{"formula": "CuEuSrO4", "sg": "#107", "xc": "DFT-r2SCAN", "net magnetic moment μ [μB/atom]": 0.87}
{"formula": "hexagonal BN", "case": "+0.5% biaxial strain in the (0001) plane", "xc": "DFT (LDA)", "strain energy Es [meV/atom]": 1.482, "half-trace of the in-plane stress tensor (compression negative) [GPa]": 5.540}
{"formula": "MgZnHfSe4", "sg": "C2/m", "xc": "DFT-PBE", "mass per unit volume [g/cm³]": 5.727, "average nearest-neighbour interatomic distance [angstrom]": 2.537, "unit cell dimension a [angstrom]": 13.03, "b [angstrom]": 7.723, "lattice constant c [angstrom]": 6.782, "β (conventional cell) [degrees]": 96.88}
{"formula": "SnGe3O8", "sg": "#5", "xc": "DFT-PBEsol", "average distance from the Ge site to its 4 nearest neighbors [angstrom]": 1.758}